DFT results

According to DD-r2SCAN, Ti_{Hf} in ordered Hf0.5Zr0.5O2 (Pc) (chemically ordered alloy, most stable configuration at every charge state) (remark: not checked against measurements) has a minimum principal component of the elastic dipole tensor for q = 0 (positive = expansive) of -7.9 eV, a P2 (q = 0), elastic dipole tensor eigenvalue with P1 ≤ P2 ≤ P3 (positive for expansion) of -5.9 eV and a P1 in the 0 charge state (elastic dipole principal values ordered P1 ≥ P2 ≥ P3, positive for dilatation of the crystal) of -3.3 eV.
According to HSE06, C_{O} in monoclinic HfO2 (minimum-energy configuration at every charge state) (remark: not checked against measurements) has a lowest of the three principal elastic dipole components, charge -2, Fermi level pinned to the VBM (positive = lattice dilation) of 5.5 eV, an elastic dipole tensor, middle principal component, q = -2, EF at VBM, positive if the defect expands the lattice of 6.8 eV and a P1 in the -2 charge state for EF = Ev (elastic dipole principal values ordered P1 ≥ P2 ≥ P3, positive for dilatation of the crystal) of 15.6 eV.